Simulation summary

When the neutral Ni vacancy (V_Ni) in trigonal Ca₃Cu₂Ni₂As₄ (No. 164) (33-atom simulation cell, with respect to the elemental phases) is calculated with PET-OMat-S (machine-learned potential), the defect formation energy is 1.24 eV.